## tetragonal (P42/nmc) Hf0.5Zr0.5O2 with Sm on 6.25% of the cation sites and compensating vacancies on 1.56% of the O sites, stress-free, one quasi-random Hf15Zr15Sm2O63 cell
DFT-LDA results
remark: not checked against measurements; the tetragonal cell is distorted, and is tetragonal only on average; 4f levels left out
calculated band gap (counting any defect levels): 4.04 eV

## interstitial In in a-SiOₓ with stoichiometry parameter x = 1.5, mean over cells' lowest sites
DD-PBE0 on r2SCAN geometries results
remark: not checked against measurements; the glass is a bond-switching model
transition level above valence band (+1/0): 3.65 eV

## gaseous RuH(CH3)(tmm)(CO)2, tmm: trimethylenemethane
ωB97X-D3(BJ) results
remark: a species has a lower, rearranged form
dipole moment: 1.89 D

## tetragonal (P42/nmc) HfO2 with Ce on 37.5% of the cation sites, stress-free, one quasi-random Hf20Ce12O64 cell
HSE06 hybrid DFT results
remark: not checked against measurements; the tetragonal cell is distorted, and is tetragonal only on average
mean optical permittivity: 4.87

## anatase (TiO2), tin-for-titanium substitution
r2SCAN with HSE06 band edges + a polaron self-interaction correction results
remark: a charge may not be stable; such peaks were too low in GaN
emission peak if radiative (electron capture at charge +1): 2.13 eV

## amorphous Al2O3 with 7.2 F atoms/nm², F atom (bonded to Si) of intact adsorbed SiF4, coverage 0.90 per nm²
HSE06 ΔSCF on r2SCAN+rVV10 geometries results
remark: its lab check passed, but had no case like this; one small patch, and a learned potential made the glass; the surface is metastable, as it has a lower form; at best metastable, as a reacted form is lower; a bond of the surface opens
core-level F 1s binding energy (from the vacuum level of the adsorbate-free surface, calibrated to one measured line): 693.30 eV

## a-InGaZnO4 cooled at a rate of 3 × 10¹² K/s, O atom (bonded to 1 In and 2 Ga; 2.87 Å from the defect) at an O vacancy holding one H (charge +1; as H on metal; the missing O was bonded to 1 In, 1 Ga and 1 Zn; nearest metals In at 1.7 Å, Ga at 2.1 Å, Zn at 2.2 Å, Zn at 2.8 Å and Ga at 3.0 Å)
LAK on r2SCAN geometries results
remark: such values missed their lab check; a learned potential made the glass
quadrupole coupling C_Q of ¹⁷O: 3.48 MHz

## 4-layer MoSe2 with AbA BcB AbA BcB stacking, sites lettered from the bottom, anions in capitals
rev-vdW-DF2 with spin-orbit coupling results
remark: not checked against measurements
share of the conduction band minimum on layer 1 from the bottom: 15 %
share of the conduction band minimum on layer 2 from the bottom: 30 %
share of the conduction band minimum on layer 3 from the bottom: 41 %
share of the conduction band minimum on layer 4 from the bottom: 14 %

## gas-phase dissociative electron attachment e⁻ + YCl2(OiPr) → YCl2 + OiPr⁻
PBE0-D3(BJ)//ωB97X-D3(BJ) results
remark: not checked against measurements
thermochemical threshold energy at 0 K: 3.31 eV

## Ge(111), with one H on each top Ge atom, reaction Ge-H* + HfCl4 → Ge-HfCl3* + HCl (ligand exchange on a hydrogen-ended surface), 1.25 nm² cell
transition-state theory on r2SCAN+rVV10 results
remark: not checked against measurements
log10 of the rate constant of crossing the barrier in s⁻¹ (from the adsorbed state, 300 °C): -2.4
log10 of the rate constant of crossing the barrier in s⁻¹ (from the adsorbed state, 400 °C): -0.1

## polar orthorhombic (Pca21) HfO2, stress-free
DFT-LDA results
remark: not checked against measurements
Hill bulk modulus: 239 GPa
Hill shear modulus: 121 GPa

## the reaction Sc(CH3CH(CH2)CH3)I2* → ScI2* + CH3CH(CH2)CH3* on Al/Sc-terminated Al3Sc(111)
RPBE//rev-vdW-DF2 results
remark: this method puts whole depositions too far uphill
reaction energy (each species adsorbed separately): 0.25 eV